With r²SCAN, we obtain for AlBe$_{2}$F$_{7}$ (space group C2/m, #12) a crystallographic density D$_{x}$ of 2.13 g cm⁻³, an energy relative to competing phases of 33 meV atom⁻¹ and an E$_{coh}$ of 5.35 eV atom⁻¹. With r²SCAN, we obtain for KCu3O2 (space group R3m) a crystallographic density D$_{x}$ of 3.23 g cm⁻³, an energy relative to competing phases of 61 meV atom⁻¹ and an E$_{coh}$ of 3.78 eV atom⁻¹. Calculations on SnF$_{3}$ (space group Pm$\bar{3}$m, #221) with GGA-PBE yield a crystallographic density D$_{x}$ of 3.61 g cm⁻³, an energy relative to competing phases of 107 meV atom⁻¹, an E$_{coh}$ of 3.97 eV atom⁻¹ and a Fermi-level density of states of 0.18 per eV per atom. With r²SCAN+rVV10, we obtain for C$_{3}$Cl$_{6}$ (space group Cm, #8) a crystallographic density D$_{x}$ of 2.19 g cm⁻³, an energy relative to competing phases of 158 meV atom⁻¹ and an E$_{coh}$ of 3.55 eV atom⁻¹. With r²SCAN, we obtain for α-sodium trioxovanadate(V) a crystallographic density D$_{x}$ of 2.93 g cm⁻³ and an E$_{coh}$ of 5.36 eV atom⁻¹. As measured, NaVO3 (C2/c) has a density of 2.91 g/cm³ (α, monoclinic, single crystal, directly measured). With rev-vdW-DF2, we obtain for AlSbO3 (space group R-3) a crystallographic density D$_{x}$ of 4.57 g cm⁻³ and an energy relative to competing phases of 12 meV atom⁻¹. Calculations on Ca3Al2Te2O12 (space group P1) with r²SCAN yield a crystallographic density D$_{x}$ of 4.86 g cm⁻³, an energy relative to competing phases of 70 meV atom⁻¹ and an E$_{coh}$ of 5.18 eV atom⁻¹. Calculations on AuTa$_{2}$ (space group I4/mmm, #139) with GGA-PBE yield a crystallographic density D$_{x}$ of 17.07 g cm⁻³, an energy relative to competing phases of 186 meV atom⁻¹, an E$_{coh}$ of 6.38 eV atom⁻¹ and a Fermi-level density of states of 1.15 per eV per atom. Calculations on Re$_{3}$Ti$_{3}$Si$_{2}$B (space group P3, #143) with r²SCAN yield a crystallographic density D$_{x}$ of 10.50 g cm⁻³, an energy relative to competing phases of 76 meV atom⁻¹, an E$_{coh}$ of 6.51 eV atom⁻¹ and a Fermi-level density of states of 0.50 per eV per atom. Calculations on Ni$_{2}$Mn$_{2}$GeSi (space group Pmc2$_{1}$, #26) with r²SCAN yield a crystallographic density D$_{x}$ of 7.23 g cm⁻³, an energy relative to competing phases of 3 meV atom⁻¹, an E$_{coh}$ of 4.47 eV atom⁻¹ and a Fermi-level density of states of 0.33 per eV per atom. Calculations on W$_{3}$KSe$_{3}$ (space group P6$_{3}$/m, #176) with r²SCAN+rVV10 yield a crystallographic density D$_{x}$ of 8.61 g cm⁻³, an energy relative to competing phases of 2 meV atom⁻¹ and an E$_{coh}$ of 5.49 eV atom⁻¹. With r²SCAN+U, we obtain for SrFeS$_{2}$O$_{8}$ (space group P$\bar{1}$, #2) a crystallographic density D$_{x}$ of 3.64 g cm⁻³ and an energy relative to competing phases of 28 meV atom⁻¹. Calculations on Ag$_{2}$Li$_{3}$Sb (space group P$\bar{6}$2m, #189) with r²SCAN yield a crystallographic density D$_{x}$ of 5.56 g cm⁻³, an energy relative to competing phases of 261 meV atom⁻¹, an E$_{coh}$ of 2.40 eV atom⁻¹ and a Fermi-level density of states of 0.28 per eV per atom. Calculations on YAsS (space group P4/nmm) with GGA-PBE yield a crystallographic density D$_{x}$ of 5.22 g cm⁻³, an energy relative to competing phases of 20 meV atom⁻¹, an E$_{coh}$ of 4.97 eV atom⁻¹ and a Fermi-level density of states of 0.068 per eV per atom. Calculations on silver tetrafluoroaurate (space group I4/mcm, #140) with r²SCAN yield a crystallographic density D$_{x}$ of 7.17 g cm⁻³, an energy relative to competing phases of -87 meV atom⁻¹ and an E$_{coh}$ of 2.92 eV atom⁻¹. Calculations on KMnO2 (space group Pmmn) with r²SCAN+rVV10 yield a crystallographic density D$_{x}$ of 4.06 g cm⁻³ and an E$_{coh}$ of 4.55 eV atom⁻¹.